First-principles data

Calculations on GaAuO₂ [P6₃/mmc] with r2SCANh yield a net spin moment of 0.00 μ_B/atom.